When trigonal Y<sub>3</sub>Sb<sub>2</sub>S in #164 is calculated with r²SCAN, the density of states within about 0.4 eV of the Fermi energy is 0.286 states/eV per atom. When the (100) surface plane of orthorhombic Ag<sub>2</sub>CaSiSe<sub>4</sub> in #23 (7.0 Å thin film) is calculated with r2SCAN+D3(BJ), the electron affinity χ is 4.00 eV.